First-principles data

| Formula | Space group | System | Theory | Remark | E$_{surf}$ [J m-2] | lab value |
|---|---|---|---|---|---|---|
| NbTaMgO$_6$ | P$\bar{4}$2$_1$m | (101) face, 8.4 Å thin film | r2SCAN | - | 1.34 | - |
| CoAgO$_2$ | R$\bar{3}$m | (11$\bar{2}$0) face, 8.5 Å thin film | PBEsol | - | 1.53 | - |
| Al5P4As | I-4 | (100) surface, 17.6 Å film | LDA | doubtful: it includes the strain energy of another functional's geometry | 1.69 | - |
| AlInScN$_3$ | P3m1 | (11$\bar{2}$0) face, 4.7 Å thin film | PBE | doubtful: it includes the strain energy of another functional's geometry | 2.29 | - |
| D022 Pd$_3$V | I4/mmm | (100) face, 3.8 Å thin film | CHGNet 0.3.0 (machine-learned potential) | - | 1.04 | - |
| NiPdSi$_2$ | Pmn2$_1$ | (100) face, 11.9 Å thin film | PBEsol | - | 1.79 | - |
| Al$_2$S$_3$ | R$\bar{3}$c | (0001) face, 8.2 Å thin film | WC | doubtful: it includes the strain energy of another functional's geometry | 0.14 | - |
| Mo$_2$N | P6$_3$/mmc | (10$\bar{1}$0) face, 5.0 Å thin film | PET-OMat-S (machine-learned potential) | - | 2.36 | - |
| Co | Fd-3m | (001) surface, 7.6 Å film | EAM (force field) | - | 2.66 | Co (phase not stated): mean surface energy = 2.282 J/m² (high temperature, printed temperature unit doubtful) |
| β-Si$_3$N$_4$ | - | (0001) face, 4.4 Å thin film | PBE+D3(BJ) | - | 3.28 | Si3N4 (phase not stated): mean surface energy = 1.8 J/m² (clean powder) |
| TaSiC2 | R3m | (11-20) surface, 6.4 Å film | r2SCAN | doubtful: it includes the strain energy of another functional's geometry | 1.96 | - |
| Ti$_2$CN | R$\bar{3}$m | (10$\bar{1}$0) face, 5.2 Å thin film | PET-MAD-S 1.6 (machine-learned potential) | - | 3.86 | - |
| hexagonal ZnSe | - | (10$\bar{1}$0) face, 6.9 Å thin film | MACE-MPA-0 (machine-learned potential) | - | 0.28 | ZnSe (F-43m): surface energy = 0.6 J/m² ((110) face, fracture energy, fracture experiments) |
| Cu$_2$Pt | P2$_1$/m | (010) face, 5.4 Å thin film | PBEsol | - | 2.08 | - |
| Li$_3$PS$_2$Se$_2$ | Fmm2 | (110) face, 14.4 Å thin film | PBE | - | 0.30 | - |
| GeSiCSn | R3m | (11$\bar{2}$0) face, 3.8 Å thin film | PET-OMAD-S (machine-learned potential) | - | 1.01 | - |